Calculated properties

With transition-state theory on rev-vdW-DF2//r²SCAN+rVV10, we obtain for the etch step *MoO2 + *O → MoO3(g) (the Mo is an adatom, and takes O from the terrace) on Mo(110) with 0.9 O per nm² on its terrace (1.12 nm² cell) (remark: not checked against measurements; its electronic state is in doubt; the products lie above the transition state) a log10 of the barrier-crossing rate constant in s⁻¹ at 25 °C of -3.7, a log10 of the barrier-crossing rate constant in s⁻¹ at 250 °C of 3.6 and a log10 of the barrier-crossing rate constant in s⁻¹ at 600 °C of 7.5.